Calculations on the gas-phase reaction ZrF4 + H2S → ZrF3(SH) + HF with PBE0-D3(BJ) yield an imaginary frequency of the transition state (absolute value) of 439 cm⁻¹, a d_TS(S-H), breaking bond of 1.651 Å, a d_TS(Zr-F), breaking bond of 2.187 Å, a d(F-H) of the forming bond in the transition state of 1.137 Å and a d(Zr-S) of the forming bond in the transition state of 2.669 Å.
Calculations on the gas-phase reaction GeMe3(NEt2) → GeMe3(NHEt) + C2H4 with PBE0-D3(BJ) yield an imaginary frequency of the transition state (absolute value) of 915 cm⁻¹, a d_TS(C-H), breaking bond of 1.718 Å, a d_TS(N-C), breaking bond of 1.557 Å and a d(N-H) of the forming bond in the transition state of 1.139 Å.
With PBE0-D3(BJ), we obtain for the gas-phase reaction Pb(NEt2)2 → PbH(NEt2) + EtN=CHMe an imaginary frequency of the transition state (absolute value) of 730 cm⁻¹, a d_TS(C-H), breaking bond of 1.753 Å, a d_TS(Pb-N), breaking bond of 2.386 Å and a d(Pb-H) of the forming bond in the transition state of 1.977 Å.
Calculations on the gas-phase reaction TaCl5 + H2S → TaCl4(SH) + HCl with PBE0-D3(BJ) yield an imaginary frequency of the transition state (absolute value) of 286 cm⁻¹, a d_TS(S-H), breaking bond of 1.767 Å, a d_TS(Ta-Cl), breaking bond of 2.714 Å, a d(Cl-H) of the forming bond in the transition state of 1.457 Å and a d(Ta-S) of the forming bond in the transition state of 2.538 Å.
Calculations on the gas-phase reaction SeBr2 + NH3 → SeBr(NH2) + HBr with PBE0-D3(BJ) yield an imaginary frequency of the transition state (absolute value) of 458 cm⁻¹, a d_TS(N-H), breaking bond of 1.398 Å, a d_TS(Se-Br), breaking bond of 3.246 Å, a d(Br-H) of the forming bond in the transition state of 1.605 Å and a d(Se-N) of the forming bond in the transition state of 1.867 Å.
Calculations on the gas-phase reaction AlHMe2 + H2O → AlHMe(OH) + CH4 with PBE0-D3(BJ) yield an imaginary frequency of the transition state (absolute value) of 1215 cm⁻¹, a d_TS(O-H), breaking bond of 1.185 Å, a d_TS(Al-C), breaking bond of 2.127 Å, a d(C-H) of the forming bond in the transition state of 1.485 Å and a d(Al-O) of the forming bond in the transition state of 1.888 Å.
Calculations on the gas-phase reaction Sc(acac)3 → Sc(CH3C(O)CHC(CH2)O)(acac) + Hacac (Hacac: acetylacetone (enol), acac: acetylacetonate) with ωB97M-V yield an imaginary frequency of the transition state (magnitude) of 721 cm⁻¹, a d_TS(C-H), breaking bond of 1.611 Å, a d_TS(Sc-O), breaking bond of 2.31 Å and an O–H distance in the transition state, forming bond of 1.125 Å.
With PBE0-D3(BJ), we obtain for the gas-phase reaction AlEtCl2 → AlHCl2 + C2H4 an imaginary frequency of the transition state (absolute value) of 662 cm⁻¹, a d_TS(C-H), breaking bond of 1.737 Å, a d_TS(Al-C), breaking bond of 2.094 Å and a d(Al-H) of the forming bond in the transition state of 1.653 Å.